DFT results

crystal & symmetry & case & theory & remark & energy of formation [eV] \\
\hline
orthorhombic WTi₂IrO₈ & Cmm2, no. 35 & neutral O vacancy defect (Vac_O) (site 3 of 4), 24-atom cell, chemical potentials of the pure elements & DFT-r2SCAN & - & 4.28 \\
trigonal Hf₂Zr₃N₄ & P-3m1, no. 164 & neutral Zr vacancy defect (Vac_Zr) (3-fold site), 36-atom cell, chemical potentials of the pure elements & SOGGA & doubtful: it includes the strain energy of another functional's geometry & 3.75 \\